{"formula": "Hf2Sc3", "sg": "C2/c", "xc": "r2SCAN", "mean Bader basin volume (Sc) [Å³]": 14.8, "mean Bader basin volume (Hf) [Å³]": 36.5}
{"formula": "CsPbNpCl6", "sg": "Imma", "xc": "r²SCAN+U", "mean Bader basin volume (Cs) [Å³]": 44.0, "mean Bader basin volume (Pb) [Å³]": 24.8, "mean Bader basin volume (Np) [Å³]": 21.2, "mean Bader basin volume (Cl) [Å³]": 36.9}
{"formula": "PdNiYSi2", "sg": "I-4m2", "xc": "r2SCAN", "mean Bader basin volume (Y) [Å³]": 14.7, "mean Bader basin volume (Ni) [Å³]": 14.1, "mean Bader basin volume (Pd) [Å³]": 19.1, "mean Bader basin volume (Si) [Å³]": 15.9}
{"formula": "AlLaBaO4", "sg": "P21/m", "xc": "r2SCAN", "mean Bader basin volume (Ba) [Å³]": 25.5, "mean Bader basin volume (La) [Å³]": 18.6, "mean Bader basin volume (Al) [Å³]": 3.5, "mean Bader basin volume (O) [Å³]": 17.2}
{"formula": "SrPd2SnSb", "sg": "P4/nmm", "xc": "r2SCAN", "mean Bader basin volume (Sr) [Å³]": 19.4, "mean Bader basin volume (Pd) [Å³]": 23.0, "mean Bader basin volume (Sn) [Å³]": 24.0, "mean Bader basin volume (Sb) [Å³]": 26.3}
{"formula": "NiHf2S4", "sg": "Cm", "xc": "r2SCAN", "mean Bader basin volume (Ni) [Å³]": 12.3, "mean Bader basin volume (Hf) [Å³]": 12.2, "mean Bader basin volume (S) [Å³]": 24.0}
{"formula": "Rh2Bi2O7 pyrochlore", "xc": "r2SCAN", "mean Bader basin volume (Bi) [Å³]": 16.1, "mean Bader basin volume (Rh) [Å³]": 11.4, "mean Bader basin volume (O) [Å³]": 11.5}
{"formula": "UCeBaS6", "sg": "P-31c", "xc": "r²SCAN+rVV10", "mean Bader basin volume (Ba) [Å³]": 28.7, "mean Bader basin volume (Ce) [Å³]": 18.7, "mean Bader basin volume (U) [Å³]": 17.4, "mean Bader basin volume (S) [Å³]": 33.5}
{"formula": "Pt3Er5", "sg": "P63/mcm", "xc": "r2SCAN", "mean Bader basin volume (Er) [Å³]": 17.7, "mean Bader basin volume (Pt) [Å³]": 30.8}
{"formula": "La2Au3Al4Sn", "sg": "P-4m2", "xc": "r2SCAN", "mean Bader basin volume (La) [Å³]": 22.9, "mean Bader basin volume (Au) [Å³]": 33.3, "mean Bader basin volume (Al) [Å³]": 9.8, "mean Bader basin volume (Sn) [Å³]": 28.7}
{"formula": "InCa2Br5", "sg": "Cmcm", "xc": "r²SCAN+rVV10", "mean Bader basin volume (Ca) [Å³]": 13.7, "mean Bader basin volume (In) [Å³]": 33.7, "mean Bader basin volume (Br) [Å³]": 39.9}
{"formula": "CrAuO4", "sg": "P21/m", "xc": "r²SCAN+U", "mean Bader basin volume (Au) [Å³]": 18.4, "mean Bader basin volume (Cr) [Å³]": 7.6, "mean Bader basin volume (O) [Å³]": 15.1}
{"formula": "C14H26Mo2N3NaO17", "sg": "P1", "xc": "r²SCAN+U+rVV10", "mean Bader basin volume (Na) [Å³]": 8.4, "mean Bader basin volume (Mo) [Å³]": 10.1, "mean Bader basin volume (C) [Å³]": 6.5, "mean Bader basin volume (O) [Å³]": 17.0, "mean Bader basin volume (N) [Å³]": 8.6, "mean Bader basin volume (H) [Å³]": 4.4}
{"formula": "NbNi4Cu3O12", "sg": "Im-3", "xc": "r²SCAN+U", "mean Bader basin volume (Cu) [Å³]": 9.6, "mean Bader basin volume (Ni) [Å³]": 7.0, "mean Bader basin volume (Nb) [Å³]": 9.7, "mean Bader basin volume (O) [Å³]": 9.6}
{"formula": "MnNbTaB4", "sg": "Imm2", "xc": "r2SCAN", "mean Bader basin volume (Ta) [Å³]": 12.6, "mean Bader basin volume (Nb) [Å³]": 11.0, "mean Bader basin volume (Mn) [Å³]": 10.1, "mean Bader basin volume (B) [Å³]": 8.6}
{"formula": "Ga2CuRh3Mg3", "sg": "P-62m", "xc": "r2SCAN", "mean Bader basin volume (Mg) [Å³]": 5.3, "mean Bader basin volume (Rh) [Å³]": 22.1, "mean Bader basin volume (Cu) [Å³]": 18.7, "mean Bader basin volume (Ga) [Å³]": 14.9}
{"formula": "3R beta-CuSCN", "sg": "R3m", "xc": "r2SCAN", "mean Bader basin volume (Cu) [Å³]": 14.0, "mean Bader basin volume (C) [Å³]": 11.7, "mean Bader basin volume (N) [Å³]": 21.3, "mean Bader basin volume (S) [Å³]": 20.9}
{"formula": "Ce3ON2", "sg": "Immm", "xc": "r2SCAN", "mean Bader basin volume (Ce) [Å³]": 18.6, "mean Bader basin volume (O) [Å³]": 12.8, "mean Bader basin volume (N) [Å³]": 14.4}
{"formula": "AuGe5Se4", "sg": "I4/mmm", "xc": "r2SCAN", "mean Bader basin volume (Au) [Å³]": 24.5, "mean Bader basin volume (Ge) [Å³]": 17.5, "mean Bader basin volume (Se) [Å³]": 25.3}
{"formula": "NbICl3", "sg": "Immm", "xc": "r²SCAN+rVV10", "mean Bader basin volume (Nb) [Å³]": 12.8, "mean Bader basin volume (I) [Å³]": 39.6, "mean Bader basin volume (Cl) [Å³]": 29.6}
{"formula": "CaMo2B6", "sg": "Immm", "xc": "r2SCAN", "mean Bader basin volume (Ca) [Å³]": 12.2, "mean Bader basin volume (Mo) [Å³]": 12.7, "mean Bader basin volume (B) [Å³]": 9.3}
{"formula": "ZnFe3V2", "sg": "P4/mmm", "xc": "r2SCAN", "mean Bader basin volume (V) [Å³]": 10.3, "mean Bader basin volume (Fe) [Å³]": 13.7, "mean Bader basin volume (Zn) [Å³]": 12.9}
{"formula": "Cd2K2Te2Se", "sg": "C2/m", "xc": "r²SCAN+rVV10", "mean Bader basin volume (K) [Å³]": 23.6, "mean Bader basin volume (Cd) [Å³]": 23.1, "mean Bader basin volume (Te) [Å³]": 52.2, "mean Bader basin volume (Se) [Å³]": 39.8}
{"formula": "AlCrSnO6", "sg": "P42nm", "xc": "r²SCAN+U", "mean Bader basin volume (Al) [Å³]": 3.2, "mean Bader basin volume (Cr) [Å³]": 6.4, "mean Bader basin volume (Sn) [Å³]": 9.6, "mean Bader basin volume (O) [Å³]": 11.9}